DFT results

Within GGA-PBE, cubic Al2PtLi [Fm-3m] is found to have a D_calc of 7.53 g cm⁻³, an energy above the convex hull of competing phases of -114 meV per atom, an atomization energy per atom of 4.32 eV per atom and a density of states at the Fermi level of 0.25 per eV per atom.
Within r2SCAN+rVV10, CdAl2O(BO3)2 [R32] is found to have a D_calc of 3.28 g cm⁻³, an energy above the convex hull of competing phases of 54 meV per atom and an atomization energy per atom of 6.14 eV per atom.
Within r²SCAN, triclinic Ta2Ti5C2N6 [P-1] is found to have a D_calc of 7.55 g cm⁻³, an energy above the convex hull of competing phases of 67 meV per atom, an atomization energy per atom of 7.05 eV per atom and a density of states at the Fermi level of 0.23 per eV per atom.
rhombohedral Ni3CoMgDy [R3m] was studied in r²SCAN, where its D_calc equals 8.28 g cm⁻³, its energy above the convex hull of competing phases equals 11 meV per atom and its density of states at the Fermi level equals 0.40 per eV per atom.
Ca2Fe12P7 [P-6] was studied in r²SCAN, where its D_calc equals 5.87 g cm⁻³, its energy above the convex hull of competing phases equals 30 meV per atom, its atomization energy per atom equals 4.47 eV per atom and its density of states at the Fermi level equals 0.46 per eV per atom.
Within r2SCAN+rVV10, marcasite-type RuSb2 is found to have a D_calc of 8.97 g cm⁻³, an energy above the convex hull of competing phases of -153 meV per atom and an atomization energy per atom of 4.39 eV per atom. When it is measured, the density is 9.18 g/cm³ (loellingite, 298 K).
hexagonal GaScRa2O5 [P63/mmc] was studied in r²SCAN, where its D_calc equals 7.06 g cm⁻³, its energy above the convex hull of competing phases equals -21 meV per atom and its atomization energy per atom equals 5.61 eV per atom.
Ba4Pd11Cd2 [R-3m] was studied in r²SCAN, where its D_calc equals 8.74 g cm⁻³, its energy above the convex hull of competing phases equals 77 meV per atom, its atomization energy per atom equals 3.76 eV per atom and its density of states at the Fermi level equals 0.32 per eV per atom.